First-principles data

When the gas-phase reaction MgBr2 + H2O → MgBr(OH) + HBr is calculated with r²SCAN-D4//PBE0-D3(BJ) (remark: not checked against measurements), the reaction enthalpy at 298 K is 81.3 kJ/mol.

We ran PBE0-D3(BJ) on the gas-phase reaction Hhfac → CF3CCC(CF3)O + H2O (Hhfac: hexafluoroacetylacetone (enol), hfac: hexafluoroacetylacetonate) (remark: not checked against measurements) and found that its reaction enthalpy at 298 K is 228.1 kJ/mol and its ΔS_reaction (T = 298 K, P = 1 bar) is 189 J/(mol K).

We ran ωB97M-V//PBE0-D3(BJ) on the gas-phase reaction ZrCp2Cl2 + NH3 → ZrCpCl2(NH2) + CpH (remark: not checked against measurements) and found that its reaction enthalpy at 298 K is 86.6 kJ/mol, its reaction Gibbs energy, ΔrG, at T = 298 K and p = 1 bar is 74 kJ/mol, its reaction Gibbs energy, ΔrG, at T = 500 K and p = 1 bar is 65 kJ/mol and its reaction Gibbs energy, ΔrG, at T = 700 K and p = 1 bar is 56 kJ/mol.

When the gas-phase reaction NHCHCHNH → NHCHCN + H2 is calculated with rev-vdW-DF2//PBE0-D3(BJ) (remark: not checked against measurements), the reaction enthalpy at 298 K is 69.2 kJ/mol.